First-principles data

| compound | space group | system | theory | remark | result |
|---|---|---|---|---|---|
| cubic ScIr$_2$In | Fm-3m, #225 | - | PET-OMat-S (machine-learned potential) | - | heat of formation -0.62 eV per atom |
| trigonal Ga$_3$BN$_2$P$_2$ | P3m1, #156 | on the lattice of Al3BN2P2 | DFT-PBEsol | - | mean density of states in a window of roughly ±0.2 eV centred on E$_F$ 0.059 states/eV per atom |
| tetragonal YSc$_2$InN | P4/mmm, #123 | -1.5% biaxial strain in the (100) plane | OFR2 | - | V/N 18.5 Å³/atom |
| tetragonal TiMo$_5$Ir$_2$ | P-4m2, #115 | +3% uniaxial strain along [100] | MACE-MPA-0 (machine-learned potential) | - | V/N 15.4 Å³/atom |
| tetragonal Ba$_2$RuZnO$_6$ | I4/mmm, #139 | on the lattice of Sr2RuZnO6 | SevenNet-0 (machine-learned potential) | - | G$_{VRH}$ 67.74 GPa; Young's modulus (Voigt–Reuss–Hill average) 179.8 GPa; Poisson's ratio ν$_H$ in the Hill approximation 0.327; polycrystalline longitudinal elastic wave velocity v$_l$ 6.118 km/s; polycrystalline shear wave velocity 3.101 km/s; θ$_D$^el 444.0 K |
| cubic SiN$_2$ | Pa-3, #205 | +2.4% uniaxial strain along [001], other dimensions held | DFT-PBEsol | - | strain energy 8.958 meV/atom; uniaxial normal stress (compression negative) 16.00 GPa |
| BeCu2ZrS4 | P1 | - | hybrid DFT (HSE06) | - | density ρ 4.165 g/cc; average nearest-neighbor distance 2.177 Å; lattice constant a 6.044 Å; length of lattice vector b 6.321 Å; c lattice constant 7.422 Å |
| tetragonal Hf$_5$In$_2$Sn | I4/mmm, #139 | - | SevenNet-l3i5 (machine-learned potential) | - | C44 34.89 GPa; Poisson's ratio ν$_H$ in the Hill approximation 0.377; polycrystalline longitudinal elastic wave velocity v$_l$ 3.355 km/s; polycrystalline shear wave velocity 1.493 km/s; θ$_D$^el 179.3 K |
| B11 TiAu | P4/nmm, #129 | +1.6% uniaxial strain along [001] | DFT (LDA) | - | theoretical band gap E$_g$ 0.00 eV |
| tetragonal Sr$_2$Pd$_3$AuBi$_4$ | P-4m2, #115 | - | hybrid DFT (HSE06) | - | heat of formation -0.67 eV per atom |
| monoclinic BaZrPbO$_5$ | C2/c, #15 | - | DFT-PBEsol | - | average electron effective mass 0.35 m0 |
| SrCaY4O8 | Amm2 | - | DFT (r2SCAN) | doubtful | harmonic mean of the directional hole effective masses 1.446 m0 |
| monoclinic Ag$_3$Cd$_2$SbO$_6$ | C2/m, #12 | - | r2SCAN-L | - | average electron effective mass 0.31 m0 |
| tetragonal FeCo$_2$Ni$_9$ | P4/mmm, #123 | at 4 GPa | DFT (LDA) | - | net spin moment 0.94 μB/atom |
| monoclinic In$_4$HgSe$_3$ | P2/c, #13 | - | DFT (r2SCAN) | - | V/N 25.9 Å³/atom |
| trigonal Hg$_2$CdSeTe$_2$ | P3m1, #156 | - | TM | - | V/N 32.7 Å³/atom |